BaPtZn(11-20) (P6_3/mmc), 8.8 Å thick / GGA-PBEsol / vacuum work function 2.92 eV
Ti4Ta4W3(110) (C2/m), 8.9 Å thick / r2SCAN+SOC / vacuum work function 4.35 eV
AsSeCl, neutral Se-on-Cl antisite in a sheet, 36-atom cell / LDA (remark: doubtful) / vacuum work function 6.13 eV
ScNiAl2, (001) slab, thickness: approx. 13 Å / LDA / vacuum work function 4.09 eV
Zr3MoAl2N2 (P3m1), (11-20) surface, 7.9 Å film / GGA-PBEsol / vacuum work function 3.27 eV
Ir8Pd(001) (I4/mmm), 5.7 Å thick / GGA-PBEsol / vacuum work function 5.49 eV
La4YSn3(101) (I4/mcm), 5.6 Å thick / GGA-PBEsol / vacuum work function 3.04 eV
dihafnium sulfide(11-20) (P-3m1), 5.1 Å thick / GGA-PBEsol / vacuum work function 3.59 eV
LaIr2SnSb (P4/nmm), (100) surface, 6.6 Å film / rev-vdW-DF2 / vacuum work function 4.13 eV
Nb2Au, (100) slab, thickness ≈ 8 Å, Zr substituted for the outermost Nb / AM05 / vacuum work function 2.83 eV
SrPdNiGa5(010) (Imm2), 17.8 Å thick / r²SCAN / vacuum work function 3.96 eV
TaNbWRu(110) (F-43m), 9.0 Å thick / HSE / vacuum work function 4.64 eV
Sc4HfPd5(101) (P4/mmm), 12.8 Å thick / vdW-DF / vacuum work function 3.24 eV
RhPd4Zn5(101) (P4/mmm), 11.9 Å thick / HSE / vacuum work function 4.17 eV
Mg8Bi(101) (I4/mmm), 12.1 Å thick / GGA-PBEsol / vacuum work function 3.56 eV
La2Sc, (110) slab, thickness ≈ 10 Å, Y substituted for the outermost La / GGA-PBEsol / vacuum work function 2.89 eV